First-principles data

beta-tin silicon, +2.4% axial strain in the [110] direction by DFT (r2SCAN) -> near-Fermi-level density of states (DOS, window half-width ≈ 0.2 eV) 0.339 states/eV per atom, mean Fermi velocity ⟨vF⟩ 13.21 10⁵ m/s, σ (uniaxial, tension positive) 4.156 GPa
Li2MnF4 (space group Cmmm) by DFT-PBEsol -> Voigt–Reuss–Hill shear modulus 22.42 GPa, Hill-averaged Young's modulus 60.56 GPa, largest atomic spin magnetic moment 4.547 Bohr magnetons
AlGaHgO₄ (space group R3m) by DFT-PBEsol -> lattice parameter a 3.138 Å, cell length c 28.07 Å, ρ 7.519 g/cm3, ⟨dNN⟩ 1.957 Å, distance from aluminum to the closest atom in its first coordination shell 1.976 Å, longest Al–X distance (X = first-shell neighbor) 2.063 Å
H4CoO2BrCl (space group Cm), spins ferromagnetic by hybrid DFT (HSE06) -> calculated VBM–CBM gap 4.1 eV
Ge2SeTe, sheet, -1% uniaxial strain in its plane, at right angles to a shortest lattice vector by DFT (LDA) (remark: doubtful) -> electron band mass 0.14 m_e
ordered CoNiAs₁.₅P₀.₅ (space group Pmm2), at 20 GPa by PET-MAD-S 1.6 (machine-learned potential) -> atomic volume 12 Å^3/atom
GaZnAuAs₂ (space group P2/m) by PET-MAD-S 1.6 (machine-learned potential) (remark: doubtful: it relaxed to a cell whose proportions differ from the given one's by over 8%) -> atomic volume 20 Å^3/atom
Al₂YLuO₆ (space group I4̄2m) by SevenNet-l3i5 (machine-learned potential) -> formation enthalpy -3.3 eV/atom
Zn₂CdTe₃ (space group P3m1), -2% axial strain in the [11̄00] direction by PBEsol+D3 -> electron band mass 0.06 m_e
ordered Sn₀.₅Ge₀.₅HfO₄ (space group Cmm2), at 6 GPa by DFT (r2SCAN) -> hole effective mass (harmonic mean over directions) 1.827 m_e
Cu3Ge (space group P-6m2) by RPBE (remark: doubtful) -> mean Fermi velocity ⟨vF⟩ 9.012 10⁵ m/s
PbSiN₂ (space group P3m1), +1% biaxial (0001) strain at constant perpendicular cell length by PBE+D3(BJ) -> ⟨dNN⟩ 1.893 Å, distance from lead to the closest atom in its first coordination shell 2.251 Å, longest Pb–X distance (X = first-shell neighbor) 2.251 Å
Al₂TaTi (space group Cmmm) by MACE-MPA-0 (machine-learned potential) -> lowest q = 0 optical phonon frequency ν_opt (minus sign if imaginary) 104.4 cm^-1
PbVCs₂Br₆ (space group Fm3̄m) by revPBE -> atomic volume 37 Å^3/atom
RuPtCoTi (space group Pmmm) by DFT-PBEsol -> formation enthalpy -0.5 eV/atom
calcite-type GaBO3 (space group R-3c), +3% biaxial strain in the (10-10) plane by DFT (LDA) -> electron band mass 0.56 m_e
NiZrSi₂ (space group Pmn2₁) by DFT-PBEsol -> lattice parameter a 3.849 Å, b lattice parameter 5.644 Å, cell length c 5.177 Å, ρ 6.086 g/cm3, ⟨dNN⟩ 2.443 Å, distance from zirconium to the closest atom in its first coordination shell 2.691 Å
GaBO₂S (space group Ima2), [010]–[001] shear strain: +3.6% by DFT-PBE -> calculated lowest direct bandgap 1.716 eV
tungsten digermanide (space group I4/mmm), +1.5% axial strain in the [001] direction by MACE-MPA-0 (machine-learned potential) -> E(ε) − E(0) 3.077 meV/atom, σ (uniaxial, tension positive) 4.100 GPa
TiWS₃Se (space group P3m1), at 4.5 GPa by DFT-PBEsol -> calculated VBM–CBM gap 0.0 eV
AlSc₂P₃ (space group P6̄m2) by DFT-PBE -> ρ 3.164 g/cm3, ⟨dNN⟩ 2.626 Å, lattice parameter a 3.684 Å, cell length c 9.368 Å, ⟨dNN⟩ (P site, 6-fold coordination) 2.639 Å
SnCdF₆ (space group R3̄), +4.5% biaxial (0001) strain at constant perpendicular cell length by DFT-PBE -> static k value 6
SbB₃N₄ (space group Pm), constrained to the AlB₃N₄ lattice by rev-vdW-DF2 -> ⟨dNN⟩ 1.507 Å, ⟨dNN⟩ (Sb site, 4-fold coordination) 2.062 Å
CuLiCl₂ (space group R3̄m) by HSE06+D4 -> calculated VBM–CBM gap 4.0 eV